{"formula": "α-quartz SiO2", "case": "Al–Al defect pair (Al_Si–Al_Si), charge -1, spin 1/2, about C1 symmetry, nucleus: Si with 4 O at 1.58 to 1.63 Å, 3.59 Å from the atom with the most spin", "xc": "PBEsol on HSE06 geometries", "remark": "the isotropic part lacks core polarization", "isotropic ²⁹Si hyperfine parameter A_iso [MHz]": 3.72, "anisotropic ²⁹Si hyperfine constant b (A∥ = a + 2b) [MHz]": -0.50}
{"formula": "diamond cubic Si", "sg": "Fd-3m", "case": "Cu on Si's site, charge -2, spin 1/2, about Cs symmetry, nucleus: Si with 4 Si at 2.36 to 2.37 Å, 3.94 Å from the atom with the most spin, mean of 2 alike", "xc": "PBEsol on HSE06 geometries", "remark": "the isotropic part lacks core polarization", "isotropic ²⁹Si hyperfine parameter A_iso [MHz]": -19.3, "anisotropic ²⁹Si hyperfine constant b (A∥ = a + 2b) [MHz]": -3.34}